First-principles data

monoclinic Co₂GeSi (space group P2₁), (100) face, 17.9-Å-thick slab; PET-OMat-S (machine-learned potential); surface energy 1.39 J/m^2
Nb₂CP MAX phase, (112̄0) face, 6.5-Å-thick slab; r2SCAN; mean distance to the closest neighbouring atom 2.231 Å; film thickness (nucleus to nucleus) 5.451 Å; smallest interatomic separation 2.130 Å
NbSnSe2S2 (space group P2/m); PBE+D3(BJ); formation enthalpy -0.64 eV/atom
litharge (plumbous oxide), 2D form, 2-layer stack; rev-vdW-DF2; ionization potential 4.52 eV
silicon(IV) oxide, film, in (110) orientation,, ca. 11 Å thick; HSE06; ionization potential 9.38 eV
tetragonal Ge₉Si (space group I4̄m2), Al_Ge (site 2 of 5), 1 in every 27 substituted; optB88-vdW (remark: doubtful: it includes the strain energy of another functional's geometry); substitution energy 0.03 eV
monoclinic Ta₃Ti₂C₅ (space group C2/m), neutral V_C (site 3 of 3), 30-atom cell, μi = μi(pure element); PET-OMat-S (machine-learned potential); formation energy 0.66 eV
trigonal Cu₂InAlO₄ (space group P3̄m1), (112̄0) face, 6.1-Å-thick slab; PBEsol; mean distance to the closest neighbouring atom 1.849 Å; film thickness (nucleus to nucleus) 5.080 Å; smallest interatomic separation 1.804 Å
PdAuSn8 (space group C222); PET-OMat-S (machine-learned potential); formation enthalpy -0.17 eV/atom
cubic Mg₂OsH₆ (space group Fm3̄m); PBEsol; cell parameter a 6.613 Å; ρ 5.625 g/cm^3; mean distance to the closest neighbouring atom 1.838 Å; smallest interatomic separation 1.695 Å [experiment: a = 6.683 Å (K2PtCl6 type, powder, X-ray and neutron diffraction)]
rhombohedral Bi₂Te₂Se (space group R3̄m), 2D form, 2-layer stack; HSE06@PBE; ionization potential 5.19 eV
orthorhombic Ag₂Cd (space group Immm), (001) face, 9.0-Å-thick slab; PBEsol; electronic DOS in a window of about ±0.2 eV centered on the Fermi energy 0.282 states/eV per atom
rhombohedral MgNiO₂ (space group R3̄m), (112̄0) face, 6.0-Å-thick slab; PBEsol; mean distance to the closest neighbouring atom 1.994 Å; film thickness (nucleus to nucleus) 4.310 Å; smallest interatomic separation 1.961 Å
orthorhombic NiCu₃ (space group Pmmm), (110) face, 6.1-Å-thick slab; PBEsol; mean distance to the closest neighbouring atom 2.467 Å; film thickness (nucleus to nucleus) 4.134 Å; smallest interatomic separation 2.424 Å
wurtzite copper monoiodide, (101̄0) face, 10.9-Å-thick slab; PBEsol; mean distance to the closest neighbouring atom 2.535 Å; film thickness (nucleus to nucleus) 8.765 Å; smallest interatomic separation 2.481 Å
tetragonal hafnium titanate (space group I4̄m2), (100) face, 7.8-Å-thick slab; HSE06; ionization potential 7.88 eV
hexagonal boron nitride (space group P6̄m2), 2D form, 2-layer stack; MS2; harmonic mean of the directional hole effective masses 1.434 m_0
rock-salt zirconium(IV) carbide, (001) face, 14.1-Å-thick slab; PBEsol; workfunction 4.07 eV [experiment: ZrC (Fm-3m): work function 3.8 eV]
orthorhombic monostrontium ruthenate, (001) face, 11.2-Å-thick slab; PBE; surface energy 1.04 J/m^2
rhombohedral Al₄AsSb₃ (space group R3m), (112̄0) face, 6.4-Å-thick slab; r2SCAN; ionization potential 5.27 eV
W₂MoTe₂S₂Se₂, 2D form; revTPSS (remark: doubtful); harmonic mean of the directional hole effective masses 0.522 m_0
rhombohedral Ni₃In₂S₂ (space group R3̄m); PBE; electronic DOS in a window of about ±0.4 eV centered on the Fermi energy 0.489 states/eV per atom
Ge7C (space group C2/m), neutral C vacancy, 32-atom cell; LDA; electronic DOS in a window of about ±0.4 eV centered on the Fermi energy 0.171 states/eV per atom
RuRhAl2 (space group P4/mmm), (110) surface, 4.2 Å film; PBE; workfunction 4.73 eV